First-principles data

We ran r2SCAN + spin-orbit coupling on aluminum arsenate (space group P2_1) and found that its SOC-induced valence-band spin splitting is 0.00 meV and its spin splitting Δ_CB is 0.00 meV.

We ran r²SCAN on BaGa2Sn2 (space group I4/mmm) and found that its average imaginary part of the interband relative permittivity (800–2500 nm) is 23.

When titanyl sulfate (space group C2/c) is calculated with r²SCAN, the n(Ti 3d) per atom summed over filled states is 2.0, the band center ε_3d − E_VBM of occupied Ti states is -3.06 eV, the n(S 3p) per atom summed over filled states is 1.2, the band center ε_3p − E_VBM of occupied S states is -6.52 eV, the n(O 2p) per atom summed over filled states is 4.8 and the band center ε_2p − E_VBM of occupied O states is -2.82 eV.

When Ca2Mg3Ag4 (space group Cmce) is calculated with r²SCAN, the ε_2 at 0.5 eV excluding the intraband (Drude) term is 129, the ε_2 at 0.75 eV excluding the intraband (Drude) term is 66, the ε_2 at 1 eV excluding the intraband (Drude) term is 32, the ε_2 at 1.25 eV excluding the intraband (Drude) term is 19, the ε_2 at 1.5 eV excluding the intraband (Drude) term is 12 and the ε_2 at 2 eV excluding the intraband (Drude) term is 6.4.